Calculated properties

- PtAg2CuAl4 (No. 156): TPSS density of states within about 0.2 eV of the Fermi level 0.185 states/eV per atom
- Rb2Ge2PAs (No. 156): HSE06 calculated band gap 1.0 eV